Simulation summary

1. NaPt3O4 (Pm-3n): DFT (r2SCAN) number of 5d electrons per platinum atom in filled states 8.2, occupied Pt 5d band centre relative to EF -3.48 eV, number of 2p electrons per oxygen atom in filled states 5.0, occupied O 2p band centre relative to EF -5.29 eV
2. Pb8Cd(BO3)6 (R-3): DFT (r2SCAN) number of 2p electrons per boron atom in filled states 1.0, barycentre of the filled part of the B 2p band referenced to the valence band edge Ev -4.45 eV, number of 2p electrons per oxygen atom in filled states 4.9, barycentre of the filled part of the O 2p band referenced to the valence band edge Ev -2.88 eV
3. FrGdTe2 (R-3m): r2SCAN+rVV10 number of 5d electrons per gadolinium atom in filled states 1.8, number of 4f electrons per gadolinium atom in filled states 7.1, barycentre of the filled part of the Gd 4f band referenced to the valence band edge Ev -5.06 eV, number of 5s electrons per tellurium atom in filled states 1.7, barycentre of the filled part of the Te 5s band referenced to the valence band edge Ev -10.06 eV, number of 5p electrons per tellurium atom in filled states 4.8
4. La3Pd3Zn8 (Immm): DFT (r2SCAN) number of 5d electrons per lanthanum atom in filled states 2.7, occupied La 5d band centre relative to EF -2.32 eV, number of 4f electrons per lanthanum atom in filled states 0.2, occupied La 4f band centre relative to EF -1.64 eV, number of 4d electrons per palladium atom in filled states 9.4, occupied Pd 4d band centre relative to EF -3.17 eV
5. CuAg5 (C2/m): DFT (r2SCAN) number of 3d electrons per copper atom in filled states 9.8, occupied Cu 3d band centre relative to EF -2.40 eV, number of 4d electrons per silver atom in filled states 9.9, occupied Ag 4d band centre relative to EF -4.86 eV
6. Ca2MgIr3Ga4 (P-4m2): DFT (r2SCAN) number of 5d electrons per iridium atom in filled states 8.3, occupied Ir 5d band centre relative to EF -2.52 eV, number of 4s electrons per gallium atom in filled states 1.3, occupied Ga 4s band centre relative to EF -6.90 eV, number of 4p electrons per gallium atom in filled states 2.4, occupied Ga 4p band centre relative to EF -3.22 eV
7. SeICl (P1): r2SCAN+rVV10 number of 4p electrons per selenium atom in filled states 3.8, number of 5p electrons per iodine atom in filled states 4.9, barycentre of the filled part of the I 5p band referenced to the valence band edge Ev -2.09 eV, number of 3p electrons per chlorine atom in filled states 5.3, barycentre of the filled part of the Cl 3p band referenced to the valence band edge Ev -2.84 eV
8. PaZrMoO6 (P-31c): r2SCAN+U number of 6d electrons per protactinium atom in filled states 1.6, barycentre of the filled part of the Pa 6d band referenced to the valence band edge Ev -4.11 eV, number of 5f electrons per protactinium atom in filled states 1.5, barycentre of the filled part of the Pa 5f band referenced to the valence band edge Ev -2.57 eV, number of 4d electrons per zirconium atom in filled states 1.7, barycentre of the filled part of the Zr 4d band referenced to the valence band edge Ev -3.85 eV
9. Na2NpTeO7 (Ama2): DFT (r2SCAN) number of 6d electrons per neptunium atom in filled states 1.6, barycentre of the filled part of the Np 6d band referenced to the valence band edge Ev -3.94 eV, number of 5f electrons per neptunium atom in filled states 3.6, barycentre of the filled part of the Np 5f band referenced to the valence band edge Ev -1.79 eV, number of 5s electrons per tellurium atom in filled states 0.7, barycentre of the filled part of the Te 5s band referenced to the valence band edge Ev -9.72 eV
10. BaNiF6 (R-3m): r2SCAN+U number of 5p electrons per barium atom in filled states 6.0, barycentre of the filled part of the Ba 5p band referenced to the valence band edge Ev -8.80 eV, number of 3d electrons per nickel atom in filled states 7.7, barycentre of the filled part of the Ni 3d band referenced to the valence band edge Ev -3.44 eV, number of 2p electrons per fluorine atom in filled states 5.6, barycentre of the filled part of the F 2p band referenced to the valence band edge Ev -1.69 eV
11. Ca2IrCuAl (Imm2): DFT (r2SCAN) number of 5d electrons per iridium atom in filled states 8.5, occupied Ir 5d band centre relative to EF -2.42 eV, number of 3d electrons per copper atom in filled states 9.8, occupied Cu 3d band centre relative to EF -3.22 eV, number of 3p electrons per aluminum atom in filled states 2.7, occupied Al 3p band centre relative to EF -2.75 eV
12. Na2NiH5 (P4/mmm): DFT (r2SCAN) number of 3d electrons per nickel atom in filled states 8.8, occupied Ni 3d band centre relative to EF -3.52 eV, number of 1s electrons per hydrogen atom in filled states 1.4, occupied H 1s band centre relative to EF -5.02 eV
13. Pt5Ag2ZnB2 (P4/mbm): DFT (r2SCAN) number of 2p electrons per boron atom in filled states 2.5, occupied B 2p band centre relative to EF -5.60 eV
14. Ba6Au3Zn (P21/m): DFT (r2SCAN) number of 5p electrons per barium atom in filled states 6.0, occupied Ba 5p band centre relative to EF -14.52 eV, number of 5d electrons per gold atom in filled states 9.8, occupied Au 5d band centre relative to EF -4.73 eV, number of 3d electrons per zinc atom in filled states 10, occupied Zn 3d band centre relative to EF -7.35 eV
15. LaHfNi4Al2 (P-6m2): DFT (r2SCAN) number of 5d electrons per lanthanum atom in filled states 2.3, occupied La 5d band centre relative to EF -2.26 eV, number of 4f electrons per lanthanum atom in filled states 0.2, occupied La 4f band centre relative to EF -1.64 eV, number of 5d electrons per hafnium atom in filled states 3.1, occupied Hf 5d band centre relative to EF -2.89 eV
16. MgTa2Ir3 (P4/mmm): DFT (r2SCAN) number of 5d electrons per tantalum atom in filled states 3.9, occupied Ta 5d band centre relative to EF -3.41 eV, number of 5d electrons per iridium atom in filled states 8.0, occupied Ir 5d band centre relative to EF -3.37 eV
17. NaSmP2S6 (P21/c): DFT (r2SCAN) number of 5d electrons per samarium atom in filled states 1.7, number of 3p electrons per phosphorus atom in filled states 2.9, number of 3p electrons per sulfur atom in filled states 4.6, barycentre of the filled part of the S 3p band referenced to the valence band edge Ev -2.12 eV
18. ZrRhPdGa (I-4m2): DFT (r2SCAN) number of 4d electrons per zirconium atom in filled states 2.9, occupied Zr 4d band centre relative to EF -3.16 eV, number of 4d electrons per rhodium atom in filled states 8.3, occupied Rh 4d band centre relative to EF -2.97 eV, number of 4d electrons per palladium atom in filled states 9.2, occupied Pd 4d band centre relative to EF -4.11 eV
19. Mg2GaGe (Amm2): DFT (r2SCAN) number of 4s electrons per gallium atom in filled states 1.4, occupied Ga 4s band centre relative to EF -6.70 eV, number of 4p electrons per gallium atom in filled states 3.0, occupied Ga 4p band centre relative to EF -3.27 eV, number of 4s electrons per germanium atom in filled states 1.5, occupied Ge 4s band centre relative to EF -8.87 eV
20. MnTi5Te10 (P-1): r2SCAN+rVV10 number of 3d electrons per manganese atom in filled states 5.5, occupied Mn 3d band centre relative to EF -3.58 eV, number of 3d electrons per titanium atom in filled states 2.8, occupied Ti 3d band centre relative to EF -2.33 eV, number of 5s electrons per tellurium atom in filled states 1.8, occupied Te 5s band centre relative to EF -11.46 eV
21. Sr2ZnReO6 (P21/c): DFT (r2SCAN) number of 3d electrons per zinc atom in filled states 9.9, barycentre of the filled part of the Zn 3d band referenced to the valence band edge Ev -6.34 eV, number of 5d electrons per rhenium atom in filled states 4.1, barycentre of the filled part of the Re 5d band referenced to the valence band edge Ev -6.32 eV, number of 2p electrons per oxygen atom in filled states 5.1, barycentre of the filled part of the O 2p band referenced to the valence band edge Ev -4.54 eV
22. YCoIn2 (Cmcm): DFT (r2SCAN) number of 5p electrons per indium atom in filled states 2.3, occupied In 5p band centre relative to EF -2.76 eV
23. Sn3Sb4 (R-3m): r2SCAN+rVV10 number of 5s electrons per tin atom in filled states 1.7, occupied Sn 5s band centre relative to EF -6.88 eV, number of 5p electrons per tin atom in filled states 2.3, occupied Sn 5p band centre relative to EF -3.55 eV, number of 5s electrons per antimony atom in filled states 1.7, occupied Sb 5s band centre relative to EF -9.45 eV
24. CsAsP2O8 (P-3): DFT (r2SCAN) number of 3p electrons per phosphorus atom in filled states 1.1, barycentre of the filled part of the P 3p band referenced to the valence band edge Ev -5.26 eV, number of 2p electrons per oxygen atom in filled states 5.0, barycentre of the filled part of the O 2p band referenced to the valence band edge Ev -2.82 eV
25. SrGa2As2O7 (R32): DFT (r2SCAN) number of 4s electrons per gallium atom in filled states 0.5, barycentre of the filled part of the Ga 4s band referenced to the valence band edge Ev -6.10 eV, number of 4p electrons per gallium atom in filled states 0.8, barycentre of the filled part of the Ga 4p band referenced to the valence band edge Ev -3.67 eV, number of 4s electrons per arsenic atom in filled states 1.3, barycentre of the filled part of the As 4s band referenced to the valence band edge Ev -6.62 eV
26. Cu9S5 (R-3m): DFT (r2SCAN) number of 3d electrons per copper atom in filled states 9.8, occupied Cu 3d band centre relative to EF -2.44 eV, number of 3p electrons per sulfur atom in filled states 5.0, occupied S 3p band centre relative to EF -4.81 eV
27. Ba2Ag3AuGa4 (P-4m2): DFT (r2SCAN) number of 5p electrons per barium atom in filled states 6.0, occupied Ba 5p band centre relative to EF -13.58 eV, number of 4d electrons per silver atom in filled states 9.8, occupied Ag 4d band centre relative to EF -5.14 eV, number of 5d electrons per gold atom in filled states 9.6, occupied Au 5d band centre relative to EF -4.82 eV
28. Hf3Fe8Ge (R3m): DFT (r2SCAN) number of 4p electrons per germanium atom in filled states 3.2, occupied Ge 4p band centre relative to EF -3.83 eV
29. MgIr4 (I4/m): DFT (r2SCAN) number of 5d electrons per iridium atom in filled states 8.0, occupied Ir 5d band centre relative to EF -3.47 eV
30. C14 PrMn2: DFT (r2SCAN) number of 5d electrons per praseodymium atom in filled states 2.7, occupied Pr 5d band centre relative to EF -1.53 eV, number of 3d electrons per manganese atom in filled states 5.4, occupied Mn 3d band centre relative to EF -3.35 eV
31. MgIn2As2 (P63/mmc): DFT (r2SCAN) number of 5s electrons per indium atom in filled states 1.1, occupied In 5s band centre relative to EF -5.82 eV, number of 5p electrons per indium atom in filled states 1.7, number of 4s electrons per arsenic atom in filled states 1.6, occupied As 4s band centre relative to EF -10.89 eV, number of 4p electrons per arsenic atom in filled states 4.2
32. ordered Mg0.2Cd0.8S (I-4): r2SCAN+rVV10 number of 4d electrons per cadmium atom in filled states 10, barycentre of the filled part of the Cd 4d band referenced to the valence band edge Ev -7.39 eV, number of 3p electrons per sulfur atom in filled states 5.3, barycentre of the filled part of the S 3p band referenced to the valence band edge Ev -1.87 eV